DFT results

ωB97X-D3(BJ) predicts that the reactant complex of the gas-phase ligand exchange TaH(CH3)2Cl2 + BH3 → TaH2(CH3)Cl2 + BH2CH3 (singlet) has a H-B Mayer bond order (extra bond between the reactants) of 0.61 and a Σq_Hirshfeld (atoms of reactant 1) of 0.12 e.